DFT results

rhombohedral tungsten telluride (No. 160) | r²SCAN+rVV10 shifted to the HSE06 gap | refractive index in the long-wavelength limit: 3.75 | high-frequency dielectric constant: 14.1 | optical constant n at 589 nm: 4.41 | long-wavelength birefringence: 0.773 | optical anisotropy Δn (589 nm): 1.025 | direct-transition absorption onset at α = 1 × 10⁴ cm⁻¹: 1.46 eV
orthorhombic Y₃BiO₆ (No. 36) | r²SCAN shifted to the HSE06 gap | refractive index in the long-wavelength limit: 2.16 | high-frequency dielectric constant: 4.68 | optical constant n at 589 nm: 2.26 | long-wavelength birefringence: 0.089 | optical anisotropy Δn (589 nm): 0.087 | direct-transition absorption onset at α = 1 × 10⁴ cm⁻¹: 2.81 eV
triclinic ZnCoGe₂O₆ (No. 2) | r²SCAN+U shifted to the HSE06 gap | refractive index in the long-wavelength limit: 1.90 | high-frequency dielectric constant: 3.60 | optical constant n at 589 nm: 1.93 | long-wavelength birefringence: 0.035 | optical anisotropy Δn (589 nm): 0.035 | V-number: 32
tetragonal K₂MnCl₂F₂ (No. 139) | r²SCAN+U shifted to the HSE06 gap | refractive index in the long-wavelength limit: 1.58 | high-frequency dielectric constant: 2.51 | optical constant n at 589 nm: 1.60 | long-wavelength birefringence: 0.043 | optical anisotropy Δn (589 nm): 0.046 | V-number: 55
triclinic C₁₆H₁₅NO₂S (No. 2) | r²SCAN+rVV10 shifted to the HSE06 gap | refractive index in the long-wavelength limit: 1.83 | high-frequency dielectric constant: 3.35 | optical constant n at 589 nm: 1.90 | long-wavelength birefringence: 0.424 | optical anisotropy Δn (589 nm): 0.523 | V-number: 14
TaClF8 (Pcca) | r²SCAN+rVV10 shifted to the HSE06 gap | refractive index in the long-wavelength limit: 1.58 | high-frequency dielectric constant: 2.49 | optical constant n at 589 nm: 1.60 | long-wavelength birefringence: 0.089 | optical anisotropy Δn (589 nm): 0.094 | V-number: 48
monoclinic Ca₂GaRuO₆ (No. 14) | r²SCAN shifted to the HSE06 gap | refractive index in the long-wavelength limit: 2.35 | high-frequency dielectric constant: 5.52 | optical constant n at 589 nm: 2.54 | long-wavelength birefringence: 0.045 | optical anisotropy Δn (589 nm): 0.086 | direct-transition absorption onset at α = 1 × 10⁴ cm⁻¹: 2.72 eV
Rb3K3PbBr8 (R-3m) | r²SCAN shifted to the HSE06 gap with spin–orbit coupling | refractive index in the long-wavelength limit: 1.70 | high-frequency dielectric constant: 2.89 | optical constant n at 589 nm: 1.75 | long-wavelength birefringence: 0.002 | optical anisotropy Δn (589 nm): 0.002 | V-number: 20